First-principles data

| Formula | System | Method | Remark | Result |
|---|---|---|---|---|
| the reaction NH3* + O* → NH2* + OH* on Ir(100) | - | harmonic transition-state theory on RPBE//rev-vdW-DF2 | a lower minimum lies just before the saddle | log10 of the forward rate constant in site⁻¹ s⁻¹ at 200 °C and unit coverages 6.5; log10 of the forward rate constant in site⁻¹ s⁻¹ at 300 °C and unit coverages 7.5; log10 of the forward rate constant in site⁻¹ s⁻¹ at 400 °C and unit coverages 8.1 |
| HCOOH(ads) → COOH(ads) + H(ads) on acetylacetonate-covered Mo(110) (2.3 ligands/nm²) | 1.75 nm² cell, acac: acetylacetonate | harmonic transition-state theory on optB88-vdW//rev-vdW-DF2 | the same calculation in rev-vdW-DF2 missed its lab check on clean surfaces' barriers; the layer has a lower arrangement that the search missed; the saddle is mainly another motion than the bond's breaking | lg(k_fwd/s⁻¹) at 200 °C 11.2; lg(k_fwd/s⁻¹) at 300 °C 11.5; lg(k_fwd/s⁻¹) at 400 °C 11.7; base-10 logarithm of the per-site reverse rate constant in s⁻¹ at 300 °C and unit coverages 7.7 |
| the reaction CH3CH(CH3)OH* → CH3CH(CH2)OH* + H* on Ru(0001) precovered with 2.9 PF3 per nm² | 1.02 nm² cell | harmonic transition-state theory on r2SCAN+rVV10//rev-vdW-DF2 | the same calculation in rev-vdW-DF2 missed its lab check on clean surfaces' barriers; may be too fast, as any rise to the separated fragments isn't counted | lg(k_fwd/s⁻¹) at 200 °C 7.9; lg(k_fwd/s⁻¹) at 300 °C 8.6; lg(k_fwd/s⁻¹) at 400 °C 9.1 |
| reaction RhCp(CO)2* → Rh(cyclo[CCHCHCHCH])(CO)2* + H* on Rh(211) precovered with 7.3 CO per nm² | 1.78 nm² cell | harmonic transition-state theory on rev-vdW-DF2 | this method missed its lab check on clean surfaces' barriers; the barrier may be too high, as the path starts above the reactants' lowest state; may be too fast, as any rise to the separated fragments isn't counted | lg(k_fwd/s⁻¹) at 200 °C 3.3; lg(k_fwd/s⁻¹) at 300 °C 5.1; lg(k_fwd/s⁻¹) at 400 °C 6.4; log10 of the reactive uptake coefficient at 300 °C, excluding site blocking by the layer 0.0 |
| the reaction Si2H6* → SiH3SiH2* + H* on Ni/Si-terminated NiSi(111) precovered with 8.6 CO per nm² | 1.16 nm² cell | harmonic transition-state theory on RPBE//rev-vdW-DF2 | the surface itself rearranges; the layer rearranges into a higher form than its reference, and a lower one may exist; the reactant is unbound in this method, so this means little | lg(k_fwd/s⁻¹) at 200 °C -4.1; lg(k_fwd/s⁻¹) at 300 °C -1.3; lg(k_fwd/s⁻¹) at 400 °C 0.6 |
| reaction Al(CH3)2Cl* → Al(CH3)2* + Cl* on Al-terminated θ-CuAl2(001) precovered with 3.8 (Cp) per nm² | 1.83 nm² cell | harmonic transition-state theory on RPBE//rev-vdW-DF2 | the surface itself rearranges; an adsorbed state may be short-lived; the barrier may be far too high, as the path may not begin at the reactant's lowest pose; the layer rearranges into a higher form than its reference, and a lower one may exist; the search may have missed a lower arrangement of the layer; only an estimate, as no saddle converged; may be too fast, as any rise to the separated fragments isn't counted | lg(k_fwd/s⁻¹) at 200 °C 0.9; lg(k_fwd/s⁻¹) at 300 °C 2.9; lg(k_fwd/s⁻¹) at 400 °C 4.3 |
| the reaction Si3H8* → SiH3SiHSiH3* + H* on Si/Ti-terminated Ti5Si3(0001) | - | harmonic transition-state theory on r2SCAN+rVV10//rev-vdW-DF2 | the same calculation in rev-vdW-DF2 missed its lab check on barriers; run without spin, with rev-vdW-DF2's change with spin added; the program warned about an electronic state; it probably has a faster way to split | lg(k_fwd/s⁻¹) at 200 °C 10.0; lg(k_fwd/s⁻¹) at 300 °C 10.5; lg(k_fwd/s⁻¹) at 400 °C 10.9; base-10 logarithm of the per-site reverse rate constant in s⁻¹ at 300 °C and unit coverages -4.1; log10 of the reactive uptake coefficient per gas-surface collision at T = 300 °C 0.0 |
| reaction Ru(dmbd)(CO)3* → Ru(CO)3* + dmbd* on Al-terminated RuAl(100) precovered with 4.3 C2H5 per nm² | 1.61 nm² cell, dmbd: 2,3-dimethylbutadiene | harmonic transition-state theory on rev-vdW-DF2 | this method missed its lab check on clean surfaces' barriers; a lower path may have been missed; DFT didn't follow the whole path; may be too fast, as any rise to the separated fragments isn't counted | lg(k_fwd/s⁻¹) at 200 °C -2.9; lg(k_fwd/s⁻¹) at 300 °C -0.1; lg(k_fwd/s⁻¹) at 400 °C 1.9; log10 of the reactive uptake coefficient at 300 °C, excluding site blocking by the layer -13.6 |
| the reaction SiF2I* → SiF2* + I* on Mo/Si-terminated tetragonal MoSi2(110) | - | harmonic transition-state theory on optB88-vdW//rev-vdW-DF2 | the same calculation in rev-vdW-DF2 missed its lab check on barriers; no saddle, and the path may rise further | lg(k_fwd/s⁻¹) at 200 °C 11.9; lg(k_fwd/s⁻¹) at 300 °C 12.2; lg(k_fwd/s⁻¹) at 400 °C 12.3; base-10 logarithm of the per-site reverse rate constant in s⁻¹ at 300 °C and unit coverages 13.0 |